{"compound": "trigonal HfO2 (hafnium dioxide)", "space_group": "P-3m1", "system": "substitutional F impurity at the O site (FO), 1 out of 18", "method": "SevenNet-0+D3(BJ) (machine-learned potential)", "substitution energy [eV]": 0.79}
{"compound": "C15 NbCr2", "space_group": "Fd-3m", "system": "substitutional Ta impurity at the Nb site (TaNb), 1 out of 8", "method": "PET-OMat-S (machine-learned potential)", "substitution energy [eV]": -0.27}
{"compound": "trigonal ordered Ge0.875Si0.125", "space_group": "P3m1", "system": "substitutional P impurity at the Si site (PSi), 1 out of 4", "method": "PW91", "remark": "doubtful: it includes the strain energy of another functional's geometry", "substitution energy [eV]": 0.31}
{"compound": "monoclinic ordered In0.8Al0.2Sb", "space_group": "Cm", "system": "substitutional Si impurity at the In site (SiIn) (site 1 of 4), 1 out of 12", "method": "MACE-MPA-0 (machine-learned potential)", "substitution energy [eV]": 1.02}
{"compound": "tetragonal Ru2Al3", "space_group": "I4/mmm", "system": "substitutional Ga impurity at the Al site (GaAl) (next to 9 Al and 5 Ru), 1 out of 27", "method": "PET-MAD-S 1.6 (machine-learned potential)", "substitution energy [eV]": 0.58}
{"compound": "tetragonal Zn4SnSiO8", "space_group": "I-4", "system": "substitutional Li impurity at the Zn site (LiZn), 1 out of 8", "method": "r²SCAN+D3(BJ)-ATM", "remark": "doubtful: it includes the strain energy of another functional's geometry", "substitution energy [eV]": 1.05}
{"compound": "orthorhombic ZnAl2", "space_group": "Immm", "system": "substitutional Ge impurity at the Al site (GeAl), 1 out of 18", "method": "PET-MAD-S 1.6 (machine-learned potential)", "substitution energy [eV]": 0.40}
{"compound": "monoclinic InGa2N3", "space_group": "Cm", "system": "substitutional Al impurity at the In site (AlIn) (site 1 of 2), 1 out of 4", "method": "PET-OMat-S (machine-learned potential)", "substitution energy [eV]": -2.92}
{"compound": "trigonal Pd2Si (dipalladium silicide)", "space_group": "P31m", "system": "substitutional Al impurity at the Si site (AlSi) (site 2 of 2), 1 out of 9", "method": "MACE-MPA-0 (machine-learned potential)", "substitution energy [eV]": -0.14}
{"compound": "ReNCl4", "space_group": "I4", "system": "W substituting for Re, 1 in 4", "method": "rev-vdW-DF2", "substitution energy [eV]": -0.33}
{"compound": "GaAl", "space_group": "Pm", "system": "Ge substituting for Al (next to 8 Al and 4 Ga), 1 in 16", "method": "PBEsol", "substitution energy [eV]": 0.24}
{"compound": "MgZn2-type ScOs2", "system": "substitutional Hf impurity at the Sc site (HfSc), 1 out of 12", "method": "MACE-MPA-0 (machine-learned potential)", "substitution energy [eV]": -0.06}
{"compound": "CdAs2", "space_group": "I4122", "system": "Ga substituting for Cd, 1 in 8", "method": "PBEsol", "substitution energy [eV]": 0.20}
{"compound": "InAl2P3", "space_group": "P3m1", "system": "Zn substituting for Al (site 1 of 2), 1 in 8", "method": "WC", "remark": "doubtful: it includes the strain energy of another functional's geometry", "substitution energy [eV]": 1.50}
{"compound": "trigonal ordered AlSe0.875S0.125", "space_group": "P3m1", "system": "substitutional As impurity at the Se site (AsSe) (site 4 of 7), 1 out of 28", "method": "PBE+D3", "remark": "doubtful: it includes the strain energy of another functional's geometry", "substitution energy [eV]": 1.90}
{"compound": "CuPt-ordered InAlP2", "space_group": "R3m", "system": "Pb substituting for In, 1 in 7", "method": "PBEsol", "remark": "doubtful: it includes the strain energy of another functional's geometry", "substitution energy [eV]": 1.68}
{"compound": "tetragonal LaRu2Cd2B", "space_group": "P4/mmm", "system": "substitutional Ag impurity at the Ru site (AgRu), 1 out of 8", "method": "PBEsol", "substitution energy [eV]": 0.26}
{"compound": "CsCl-type ScAl", "system": "substitutional Pd impurity at the Al site (PdAl), 1 out of 16", "method": "RPBE", "remark": "doubtful: it includes the strain energy of another functional's geometry", "substitution energy [eV]": -0.73}
{"compound": "Bi2Sb2Se3Te3", "system": "substitutional Cl impurity at the Te site (ClTe) (site 2 of 3) in a sheet, 1 out of 6", "method": "SevenNet-0+D3(BJ) (machine-learned potential)", "substitution energy [eV]": -1.12}
{"compound": "B1 sodium fluoride", "system": "substitutional Ag impurity at the Na site (AgNa), 1 out of 16", "method": "PBEsol", "substitution energy [eV]": 3.80}
{"compound": "monoclinic KLuS2 (potassium lutetium sulfide)", "space_group": "C2/m", "system": "substitutional P impurity at the S site (PS), (10-10)-oriented, in-plane biaxial strain of -1.5%, 1 of 18 sites doped", "method": "SevenNet-l3i5 (machine-learned potential)", "substitution energy [eV]": 2.71}
{"compound": "tetragonal YBi2O4Br", "space_group": "P4/mmm", "system": "substitutional I impurity at the Br site (IBr), 1 out of 4", "method": "MACE-MPA-0 (machine-learned potential)", "substitution energy [eV]": 0.62}
{"compound": "Hf2ZrC3", "space_group": "P-3m1", "system": "Ta substituting for Zr, 1 in 4", "method": "SevenNet-l3i5 (machine-learned potential)", "substitution energy [eV]": 0.17}
{"compound": "WSiC2", "space_group": "P3m1", "system": "B substituting for C (next to 4 Si), 1 in 16", "method": "rev-vdW-DF2", "remark": "doubtful: it includes the strain energy of another functional's geometry", "substitution energy [eV]": 1.10}
{"compound": "monoclinic ordered Sn0.2Ge0.8", "space_group": "Cm", "system": "substitutional Sb impurity at the Sn site (SbSn) (site 2 of 2), 1 out of 6", "method": "PBE", "remark": "doubtful: it includes the strain energy of another functional's geometry", "substitution energy [eV]": 0.43}
{"compound": "monoclinic FeCoNi2B4", "space_group": "Pm", "system": "substitutional Mn impurity at the Fe site (MnFe), 1 out of 4", "method": "r2SCAN", "substitution energy [eV]": -0.16}
{"compound": "monoclinic TaNbC", "space_group": "P2/m", "system": "substitutional Sn impurity at the Ta site (SnTa) (site 1 of 2), 1 out of 8", "method": "SevenNet-0 (machine-learned potential)", "substitution energy [eV]": 2.83}
{"compound": "trigonal ordered CdS0.5Te0.5", "space_group": "P3m1", "system": "substitutional In impurity at the Cd site (InCd) (next to 3 S and 1 Te), ε_biaxial = +3%, strain plane (0001) in the ordered-cell basis, doping level 1/18", "method": "LDA", "remark": "doubtful: it includes the strain energy of another functional's geometry", "substitution energy [eV]": 0.33}
{"compound": "D03 Cu3Al", "space_group": "Fm-3m", "system": "substitutional Co impurity at the Cu site (CoCu) (next to 4 Al and 4 Cu), 1 out of 24", "method": "LDA", "substitution energy [eV]": -0.06}
{"compound": "TaIrO4", "space_group": "Pmn21", "system": "V substituting for Ta, 1 in 4", "method": "PBEsol", "remark": "doubtful", "substitution energy [eV]": 0.39}
{"compound": "trigonal WSSe", "space_group": "P-3m1", "system": "substitutional As impurity at the S site (AsS), 1 out of 8", "method": "MS2", "remark": "doubtful: it includes the strain energy of another functional's geometry", "substitution energy [eV]": 1.99}
{"compound": "tetragonal NaAlSi", "space_group": "P4/nmm", "system": "substitutional Ga impurity at the Si site (GaSi), 1 out of 8", "method": "PBEsol", "substitution energy [eV]": 0.21}